Calculated properties

Q: What does r2SCAN meta-GGA give for a neutral native silver interstitial in Y<sub>4</sub>AuAg<sub>3</sub> (No. 123) (periodic cell with 32 atoms)?
A: The greatest distance moved by any host atom is 1.213 Å.

Q: What does WC give for the (010) facet of Ca<sub>5</sub>LaN<sub>4</sub> (No. 12) (film 5.4 angstroms in thickness)?
A: The near-Fermi-level density of states (DOS, window half-width ≈ 0.2 eV) is 0.233 states/eV per atom.